Simulation summary

ordered Mg$_{0.25}$Cd$_{0.75}$Ag [Im$\bar{3}$m, No. 229]; PBEsol; density 9.128 g/cm³; mean distance to the nearest neighbour 2.861 Å; lattice constant a 6.608 Å; mean distance from Mg to its 8 nearest neighbours 2.861 Å; mean distance from Cd to its 8 nearest neighbours 2.861 Å
TiS2 [Pbcn]; r2SCAN; density 3.236 g/cm³; mean distance to the nearest neighbour 2.338 Å; lattice constant a 5.459 Å; lattice constant b 7.005 Å; lattice constant c 6.011 Å; mean distance from the S site to its 3 nearest neighbours 2.432 Å; vs experiment: TiS2 (C6, P-3m1): density 3.27 g/cm³